Calculated properties

DD-PBE0 on HSE06 geometries run on wurtzite GaN (P63mc), Ta at the Ga position, charge +1, spin 1/2, about Cs symmetry, nucleus: Ga with 4 N at 1.93 to 1.97 Å, 3.19 Å from the atom with the most spin (remark: the isotropic part lacks core polarization) finished: ⁶⁹Ga isotropic hyperfine coupling = 184 MHz, ⁶⁹Ga anisotropic hyperfine parameter b (A∥ = a + 2b) = 4.53 MHz